Simulation summary

compound & system & theory & remark & summed spin population Σρ(Ga) [electrons] & summed spin population Σρ(N) [electrons] & summed spin population Σρ(Ti) [electrons] \\
\hline
GaN & Ti_i, spin-3/2 defect with charge +1 in a roughly C_3v configuration & PBEsol on HSE06 geometries & the ground state is unsure & 0.55 & 0.81 & 1.64 \\